Computed values

Crystal & Symmetry & Case & Theory & Remark & Result \\
\hline
amorphous HfO2 surface bearing 6.7 OH groups per nm² & - & full inhibitor layer of imidazole (bound by imidazole + OH* → C3H3N2* + H2O), 1.19 nm² supercell, coverage of 3.3 molecules/nm² & r²SCAN+rVV10 & one patch of a glass that a learned potential made; some protons have moved; the full layer is unfavourable at 200 °C and 100 Pa & mean length of the N-Hf bonds to the surface 2.37 Å; mean length of the C-Hf bonds to the surface 2.75 Å; mean Bader charge of a molecule's largest adsorbed fragment -0.52 e; change in the cell's dipole moment from the uninhibited surface (positive if its positive end points outward) 0.01 e Å \\
Pca2₁ ZrO2 with 12.5% Al on cation sites and compensating vacancies on 3.12% of O sites, dopants filling adjacent cation planes perpendicular to the b axis in turn & - & fully relaxed (zero stress), Zr28Al4O62 supercell, single ferroelectric domain, Voigt axes 1 ∥ long lattice vector and 3 ∥ P counted from fluorite & r2SCAN & not checked against measurements; the polar phase is strongly distorted & elastic constant C44 55 GPa; elastic constant C55 45 GPa; elastic constant C66 76 GPa \\
decomposition step of surface-bound cyclic CH(O)CH2CH2CHCHCH2CH2CH to cyclic CCH2CH2CH(O)CHCH2CH2CH plus adsorbed H on Ru(0001) & - & - & optB88-vdW//rev-vdW-DF2 & not checked against measurements & reaction energy (each species adsorbed separately) -0.40 eV \\
amorphous ternary oxide containing indium and zinc in a mole ratio of 1 to 3 & - & O atom (bonded to 1 In and 3 Zn; 2.71 Å from the defect) at an O vacancy (charge +2; the missing O was bonded to 3 In and 1 Zn; nearest metals In at 2.0 Å, In at 2.2 Å, In at 2.6 Å, Zn at 2.8 Å and Zn at 2.9 Å) & HSE06 on r²SCAN geometries & such values missed their lab check; a learned potential made the glass; includes a lasting rearrangement of the glass & quadrupole coupling C_Q of ¹⁷O -2.88 MHz \\
elemental silicon-I & - & Sn(Si)-H(i) pair, charge 0, spin 1/2, about C3v symmetry, nucleus: Si with 4 Si at 2.34 to 2.36 Å and 1 H at 2.69 Å, 3.84 Å from the atom with the most spin, mean of 3 alike & HSE06 & this charge is never the stable one; sensitive to the k-mesh & net spin on the atom (in its Voronoi cell) 0.038 electrons; net s spin on the atom (in its PAW sphere) 0.004 electrons; net p spin on the atom (in its PAW sphere) 0.015 electrons; net d spin on the atom (in its PAW sphere) 0.001 electrons \\
zinc-blende Ge0.5Si0.5 & - & Ni(Si) center, ordered model, charge q = 0 & PBEsol (partly with r²SCAN force constants) + T-matrix and Boltzmann transport & the same calculation in r2SCAN missed its lab check; rough, as its electronic state depends on the k-points; the real, disordered material conducts heat much less well; the force constants are rough; sensitive to a small gap between the defect's levels & threshold defect concentration (lowering the lattice thermal conductivity at 300 K by 10%) 5.7e+17 cm⁻³; threshold defect concentration (lowering the lattice thermal conductivity at 300 K by 50%) 1.3e+19 cm⁻³ \\
gas-phase dissociation Te(SiMe3)Cl → TeCl + SiMe3 & - & - & ωB97M-V//ωB97X-D3(BJ) & not checked against measurements & bond dissociation energy at 0 K 2.90 eV \\
Zr2Ag & I4/mmm & after r2SCAN structural relaxation & LAK + Boltzmann transport with a constant relaxation time & the same calculation in r2SCAN missed its lab check on Hall coefficients for a constant mean free path; the mean Hall coefficient's sign depends on the scattering that is assumed & ordinary weak-field Hall coefficient at 295 K (negative if electron-like) (field along a) 5.80 ×10⁻¹⁰ m³/C; ordinary weak-field Hall coefficient at 295 K (negative if electron-like) (field along c) 1.62 ×10⁻¹⁰ m³/C; ordinary weak-field Hall coefficient at 295 K (negative if electron-like) (averaged over directions) 4.41 ×10⁻¹⁰ m³/C \\
MgZn2-type YRe2 & - & after r2SCAN structural relaxation & HSE06 & - & mean Fermi velocity 5.32 ×10⁵ m/s \\
molybdenum & Im-3m & Hf solute substituting for Mo at the edge dislocation with Burgers vector 1/2⟨111⟩, 1/2⟨111⟩(110) slip system, dislocation line along ⟨112⟩, one defect every 7.7 Å along the dislocation & RPBE on PBEsol geometries & the same calculation in r2SCAN missed its lab check in other metals & binding energy to the dislocation (positive if they attract) 0.79 eV \\
transition state of the gas-phase reaction MoO2Br2 + Si(NH2)(OSiH3)3 → MoO2(NHSi(OSiH3)3)Br + HBr & - & singlet path; second reactant: a molecular model of an amino group on oxide; surface modeled: silicon oxynitride & ωB97X-D3(BJ) & another of the model's groups binds in the highest saddle, which may lie too low & H-Br distance (forming bond) 1.52 Å; H-Br Mayer bond order (forming bond) 0.77 \\
Lu-doped orthorhombic Pbcn Hf0.5Zr0.5O2 with 6.25% of cation sites doped and charge-compensating O vacancies on 1.56% of O sites & - & unstressed, disorder represented by a single Hf15Zr15Lu2O63 quasirandom cell & r²SCAN+rVV10 & - & volume per cation site 36.63 Å³ \\